First-principles data

gaseous MoCp2, name: bis(cyclopentadienyl)molybdenum by ωB97M-V//ωB97X-D3(BJ) -> ground-state spin multiplicity (2S + 1) 3
gaseous Ru(EtCp)(CO)⁻, anion of: carbonyl(ethylcyclopentadienyl)ruthenium by ωB97M-V//ωB97X-D3(BJ) -> ground-state spin multiplicity (2S + 1) 3
gaseous NiF⁺, cation of: nickel monofluoride by ωB97M-V//ωB97X-D3(BJ) -> ground-state spin multiplicity (2S + 1) 3
gaseous TiO, name: titanium monoxide by ωB97M-V//ωB97X-D3(BJ) -> ground-state spin multiplicity (2S + 1) 3